Simulation summary

Q: What does PBEsol give for ScTlS2 in R-3m?
A: The long-wavelength refractive index (mean over directions) is 3.058.

Q: What does r2SCAN+rVV10 give for Cu2MgSiS4 in Pc?
A: The formation energy is -0.90 eV/atom.

Task: estimate the PBEsol result for BaBi2MnOTi in Pmmm (remark: doubtful: it relaxed to a cell whose proportions differ from the given one's by over 8%).
Answer: bulk modulus 64 GPa

Task: estimate the r²SCAN result for CaSi2 in P6/mmm (on the lattice of BaSi2).
Answer: density of states within about 0.2 eV of the Fermi level 0.509 states/eV per atom

Task: estimate the SCAN+rVV10 result for NbPdGe in P-6m2.
Answer: formation energy -0.51 eV/atom

Q: What does PBEsol give for MgScTiCSn in Pmmm (+2.25% uniaxial strain along [010])?
A: The computed band gap is 0.00 eV.

Task: estimate the r2SCAN+rVV10+SOC result for Li7O6Ta in R3.
Answer: volume 9.1 Å³/atom

Task: estimate the r²SCAN result for tetragonal BaMoO4 (+1.5% biaxial (001) strain at constant perpendicular cell length).
Answer: static dielectric constant 9.9
Measurements on unstrained BaMoO4 (I41/a) find a static permittivity of 9.3 (ceramic, microwave frequency).

Q: What does PET-OMat-S (machine-learned potential) give for Br4HgIn2Pb in C2/m (remark: without LO-TO splitting)?
A: The highest zone-center phonon frequency is 118 cm-1.

Q: What does PBEsol give for Al6As5Sb in P3m1 ((0001) biaxial strain, ε = -3%) (remark: without LO-TO splitting)?
A: The highest zone-center phonon frequency is 388 cm-1.

Task: estimate the BEEF-vdW result for Co2Si in P-62m.
Answer: net magnetic moment 0.59 μB/atom

Task: estimate the DD-r2SCANH result for As3Cs2K2Mg4Sb in I4mm ((001) biaxial strain, ε = -0.75%).
Answer: computed band gap 2.08 eV

Task: estimate the MS-B86bl result for TaNi5 in Cmmm.
Answer: density of states within about 0.2 eV of the Fermi level 0.869 states/eV per atom

Q: What does r²SCAN give for BrI5K2Mn in I4mm (using the Rb2MnI5Br cell parameters)?
A: The mean distance to the nearest neighbour is 2.941 Å and the mean distance from the K site to its 12 nearest neighbours is 3.966 Å.

Task: estimate the r2SCAN+SOC result for D03 AlFe3 ((001) biaxial strain, ε = +2%).
Answer: density of states within about 0.2 eV of the Fermi level 0.585 states/eV per atom, largest spin moment on one atom 2.584 μB and largest orbital moment on one atom, in size 0.048 μB
In the lab, unstrained AlFe3 (Fm-3m) shows an ordered moment of 2.14 μB (for Fe, Fe I site).

Task: estimate the r2SCAN+D3(BJ)-ATM result for LaScMo10 in I4/mmm.
Answer: volume 16.8 Å³/atom